{"formula": "NbRh2Co", "sg": "P4/mmm", "xc": "LDA", "V/N [A^3/atom]": 13.1}
{"formula": "trigonal SnPt2SSe5", "sg": "P3m1, no. 156", "case": "biaxially strained by +3% in the (0001) plane", "xc": "LDA", "average DOS within approximately ±0.2 eV of the Fermi level [states/eV per atom]": 0.170}
{"formula": "tetragonal Ti2FeAuCo2Al2", "sg": "P-4m2, no. 115", "xc": "r2SCAN", "remark": "not the ground state; doubtful: the cell isn't fully relaxed", "V/N [A^3/atom]": 13.3}
{"formula": "LaCrO4", "sg": "C2/c", "xc": "PBEsol", "remark": "doubtful: it relaxed to a cell whose proportions differ from the given one's by over 8%", "E_form [eV atom⁻¹]": -2.68}
{"formula": "trigonal HfTi2SiC4", "sg": "P3m1, no. 156", "xc": "LDA", "computed Eg [eV]": 0.67}
{"formula": "tetragonal Mg2SnSiN4", "sg": "I-42m, no. 121", "case": "P = 4.5 GPa", "xc": "HSE06", "computed Eg [eV]": 2.92}
{"formula": "cubic Fr2PdF6", "sg": "Fm-3m, no. 225", "xc": "PBEsol", "computed direct gap Eg,dir [eV]": 2.353}
{"formula": "orthorhombic Ni5IrGe3", "sg": "Amm2, no. 38", "xc": "HSE06", "V/N [A^3/atom]": 12.0}